Calculated properties

compound  method  remark  result
As on W's site in free-standing monolayer 2H-WS2  HSE06  not checked against measurements  formation energy when neutral (from solid As and bcc W) 6.00 eV
Se on S's site beside a vacancy of S across the layer in free-standing monolayer 2H-MoS2  r2SCAN+rVV10  a lower bound, as the guest's own compounds aren't counted; not checked against measurements  ΔH_f(q = 0), Mo-rich, Se referenced to its elemental solid 0.63 eV; ΔH_f(q = 0), S-rich, Se referenced to its elemental solid 3.41 eV
Al_Sn point defect in unsupported puckered 2D SnSe  r2SCAN+rVV10  not checked against measurements  neutral formation energy from fcc Al and α-Sn -0.09 eV
vacancy of Pt beside an adatom of H in free-standing monolayer 1T-PtSe2  HSE06  depends on the cell's size; the same atoms are lower as another defect; a hybrid suits the metal reservoir poorly; not checked against measurements  formation energy when neutral (from H2 gas and fcc Pt) 3.63 eV